Computed values

At the HSE06 hybrid DFT level, BeNaAgSiSe4 (space group I-4) (remark: doubtful: it includes the strain energy of another functional's geometry) shows a BeAg2SiSe4–BeNa2SiSe4 mixing energy (I-4 endmembers as reference) of 19.29 meV atom⁻¹.